compound  case  theory  remark  result
a-SiO2 (1.4 free OH nm⁻²)  etch step (*O)2SiF2 + HF(g) + H2O(g) → (*O)SiF3 + *OH + H2O(g) (HF breaking the Si-O back bond, with H2O as the proton's relay; once the site has reacted with 1 HF), at the Si that starts bonded to F at 1.58, F at 1.58, O at 1.59 and O at 1.60 Å, whose 1.60 Å bond breaks, 1.45 nm² cell  r2SCAN+rVV10  this method missed its lab check on barriers; a higher saddle may lie on the way; one patch of a glass that a learned potential made; one site of one small amorphous model; the saddle covers only a later part of the step; the saddle covers only part of the step; the saddle may be that of another motion; the surface is metastable, as it has a lower form  reverse barrier height measured from the adsorbed product state 0.85 eV
otherwise H-terminated Si(110)  reaction SnH3* + H* → SnH2* + H2(g) (elimination from an adsorbed fragment; the group's H leaves with the other site's H) at two bonded surface atoms (Si-SnH3 and Si-H), 1.25 nm² cell  HSE06-D3(BJ)//r2SCAN+rVV10  not checked against measurements; the path's product lies well above the lowest  Ea,rev (from adsorbed products) 0.06 eV
fluorine-terminated m-HfO2(-111) with a F surface density of 18.3 nm⁻²  etch step *HfF4 + *O + HF(g) + HF(g) → *HfF4-F + *O-H + HF(g) (HF splitting its H-F bond over HfF4 and O, with a second HF as the proton's relay), at a site where one Hf atom starts bonded to O at 1.96, O at 1.98, O at 2.22, F at 2.01, F at 2.05, F at 2.14, F at 2.34 Å, 1.31 nm² cell  r2SCAN+rVV10  not checked against measurements; the product is barely a minimum; the surface is metastable, as it has a lower form  Ea,rev (from the adsorbed products) 0.01 eV
GaN(10-10) clean surface  reaction WF6 → WF5* + F* (dissociative adsorption), 0.99 nm² cell  HSE06-D3(BJ)//r2SCAN+rVV10  r2SCAN+rVV10 missed its lab check on barriers; a higher saddle may lie on the way; the saddle covers only a later part of the step; the saddle covers only part of the step  Ea,rev 0.08 eV
hydroxyl-covered α-Al2O3(0001) surface bearing 15.3 bridging OH groups nm⁻²  reaction O-H* + O-SiH(NMe2)2* → (O)2SiH(NMe2)* + HNMe2 (later ligand exchange; following O-H* + SiH(NMe2)3 → O-SiH(NMe2)2* + HNMe2; the grafted Si is bonded to one O of the surface), 1.37 nm² cell  HSE06-D3(BJ)//r2SCAN+rVV10  r2SCAN+rVV10 missed its lab check on barriers; a higher saddle may lie on the way; a lower path may exist; other bonds change too; the by-product is still bonded  activation energy of the reverse reaction starting from the adsorbed products 0.72 eV
β-Si3N4(0001) with 6.0 NH2 and 6.0 NH per nm²  reaction N-H* + N-SiHCl2* → (N)2SiHCl* + HCl (later ligand exchange; following N-H* + SiHCl3 → N-SiHCl2* + HCl; the grafted Si is bonded to one NH of the surface), 1.50 nm² cell  HSE06-D3(BJ)//r2SCAN+rVV10  r2SCAN+rVV10 missed its lab check on barriers; a higher saddle may lie on the way; the saddle covers only a later part of the step; the saddle covers only part of the step  activation energy of the reverse reaction starting from the adsorbed products 0.35 eV
SiO2 on Si(001) (model 2)  Si dangling bond (backed by three Si, a centre of the Pb family) near the interface, 1.2 Å into the Si from interface 2, total charge 0, reaction: Si-H + NH3 → Si-NH2 + H2  r2SCAN+rVV10  one path at one site in one model; the bonds that change differ from those named; the products have a lower arrangement; not checked against measurements  Ea,rev 0.59 eV; reaction energy 1.40 eV
an As dangling bond (backed by one As, one Ga and one In) near the interface of Al2O3 on As-terminated In0.5Ga0.5As(001)  1.4 Å into the In0.5Ga0.5As from interface 2, the lower As-terminated (001) face of In0.5Ga0.5As against Al2O3, total charge 0, reaction: among the atoms of As-H + HF, a step that breaks As-H, As-H and Al-F and forms As-F and H-H  r2SCAN  one path at one site in one model; a more direct path may be much lower; the end is hardly a minimum; the climb out of an intermediate well exceeds this barrier; more than one step, with one saddle converged; not checked against measurements  Ea,rev 0.01 eV